Calculated properties

Compound & Space group & System & Functional & Remark & Result \\
\hline
monoclinic SiSe2F5 & #12 & - & r2SCAN+D3(BJ) & - & average volume per atom 15.6 Å³/atom \\
orthorhombic MoCrV3 & #63 & - & MS2 & - & D(E) averaged from about 0.4 eV below to about 0.4 eV above EF 1.141 states/eV per atom \\
FrBiF6 & R-3 & - & r2SCAN meta-GGA & - & low-frequency dielectric constant 5.2 \\
triclinic Cu2TlCsBr3Cl & #1 & under biaxial strain of -2.4% in the (001) plane & r2SCAN meta-GGA & without LO-TO splitting & top zone-centre optical mode 353 cm-1 \\